an independent-particle absorption spectrum (r2SCAN, shifted to G0W0's gap) run on Zr₂Se₃S [No. 166], gap: G0W0, wavelength: 1550, thickness: 500 (remark: on G0W0's gap) finished: linear absorption coefficient at a wavelength of 1550 nm = 0.00 per μm, photovoltaic efficiency limit for an absorber thickness of 500 nm = 28.7 %, refractive index at a wavelength of 1550 nm = 3.15, birefringence at a wavelength of 1550 nm = 0.132